- Mg3Y2Au4, thin film exposing the (10-10) face, about 8 Å thick (on the ordered crystal's own axes), with Ag for the outermost Au: rMGGAC work function Φ 3.31 eV
- La6In2N (space group Fm-3m), (111) surface, 5.8 Å film: GGA-PBEsol work function Φ 2.90 eV
- (010)-oriented Zr2Ti3Ge4 surface (space group P21/c), 10.3 Å film: HSE work function Φ 3.26 eV
- Pd2GeSi (space group P4mm), (110) surface, 19.3 Å film: HSE work function Φ 4.69 eV
- (10-11)-oriented ZrTi6Sb6 surface (space group P6/mmm), 12.9 Å film: optB88-vdW work function Φ 4.01 eV
- (100)-oriented ZrAu2Al2 surface (space group P4/nmm), 6.1 Å film: LDA work function Φ 4.43 eV
- (110)-oriented Ag4CuAl3 surface (space group P2/m), 9.8 Å film: r²SCAN work function Φ 4.56 eV
- Ba2N (space group R-3m), (11-20) surface, 5.9 Å film: LDA work function Φ 2.29 eV
- (11-20)-oriented EuCdPb surface (space group P63mc), 5.0 Å film: GGA-PBEsol work function Φ 3.56 eV
- Ti2V2Mn (space group I4/mmm), (110) surface, 8.5 Å film: r²SCAN work function Φ 4.70 eV
- (010)-oriented Y2CuGe6 surface (space group Amm2), 8.0 Å film: GGA-PBEsol work function Φ 4.11 eV
- (110)-oriented Y4AgAl3 surface (space group P4/mmm), 12.6 Å film: LDA work function Φ 3.20 eV
- (11-20)-oriented LaScSe2 surface (space group R-3m), 15.9 Å film: r2SCAN+D3(BJ)+SOC work function Φ 2.62 eV
- (110)-oriented Co3CuAl4 surface (space group P4/mmm), 10.0 Å film: BEEF-vdW work function Φ 5.00 eV
- (11-20)-oriented ZrCuGa surface (space group P-6m2), 8.3 Å film: LDA (remark: doubtful: the cells may differ in a second way, such as a distortion that only some of them made, so their differences needn't come from the stated change) work function Φ 4.26 eV
- InGa5Te3Se3, neutral Te antisite on the Ga site (site 5 of 5) in a sheet, 36-atom cell: LDA (remark: doubtful) work function Φ 4.58 eV